First-principles data

## Li2PaWO6 (space group P-1)
DFT (r2SCAN) results
electric field gradient V_zz at Li: 0.17 ×10²¹ V/m²
EFG asymmetry parameter η at the Li site: 0.19
magnitude of the Li quadrupole coupling constant: 0.161 MHz
max. NQR freq. (Li): 0.081 MHz
electric field gradient V_zz at W: 9.23 ×10²¹ V/m²
EFG asymmetry parameter η at the W site: 0.68

## Ga4Rh2RuY (space group No. 166)
DFT (r2SCAN) results
electric field gradient V_zz at Rh: -1.53 ×10²¹ V/m²
EFG asymmetry parameter η at the Rh site: 0.00

## V3CAs (space group Cmcm)
DFT (r2SCAN) results
electric field gradient V_zz at C: -0.72 ×10²¹ V/m²
EFG asymmetry parameter η at the C site: 0.14
electric field gradient V_zz at As: 2.06 ×10²¹ V/m²
EFG asymmetry parameter η at the As site: 0.28
magnitude of the As quadrupole coupling constant: 15.5 MHz
max. NQR freq. (As): 7.86 MHz

## Bi2AuPt7Sb2 (space group No. 139)
DFT (r2SCAN) results
electric field gradient V_zz at Bi: -16.2 ×10²¹ V/m²
EFG asymmetry parameter η at the Bi site: 0.00
magnitude of the Bi quadrupole coupling constant: 165 MHz
max. NQR freq. (Bi): 27.6 MHz
electric field gradient V_zz at Sb: -21.2 ×10²¹ V/m²
EFG asymmetry parameter η at the Sb site: 0.00

## Sn2SiSe4 (space group No. 11)
r2SCAN+rVV10 results
electric field gradient V_zz at Si: -0.43 ×10²¹ V/m²
EFG asymmetry parameter η at the Si site: 0.07

## CaPtO3 (space group Cmcm)
DFT (r2SCAN) results
electric field gradient V_zz at Ca: 1.25 ×10²¹ V/m²
EFG asymmetry parameter η at the Ca site: 0.78
magnitude of the Ca quadrupole coupling constant: 1.23 MHz
max. NQR freq. (Ca): 0.247 MHz

## Cu2Pd5Ta (space group No. 139)
DFT (r2SCAN) results
electric field gradient V_zz at Ta: -7.11 ×10²¹ V/m²
EFG asymmetry parameter η at the Ta site: 0.00
magnitude of the Ta quadrupole coupling constant: 545 MHz
max. NQR freq. (Ta): 117 MHz
electric field gradient V_zz at Cu: -0.52 ×10²¹ V/m²
EFG asymmetry parameter η at the Cu site: 0.00

## CaCu (space group P63/mmc)
r2SCAN+rVV10 results
electric field gradient V_zz at Ca: -0.16 ×10²¹ V/m²
EFG asymmetry parameter η at the Ca site: 0.00
magnitude of the Ca quadrupole coupling constant: 0.155 MHz
max. NQR freq. (Ca): 0.033 MHz